DFT results

Crystal & Case & Functional & Remark & Log10 of the equilibrium fractional coverage by the intact molecule, ignoring reactions (250 °C) \\
\hline
amorphous SiO₂ surface with an OH density of 4.1 nm⁻² & HfI4 adsorbed on a full inhibitor layer of trimethoxy(propyl)silane (bound by Si(nPr)(OMe)3 + H* → SiC5H13O2* + CH4O; 2.8 per nm²), cell footprint 1.45 nm², gas pressure set to 10 Pa & transition-state theory on optB88-vdW//r2SCAN+rVV10 & not checked against measurements; one patch of a glass that a learned potential made; the slab has a lower form; with estimated vibrations & -8.5 \\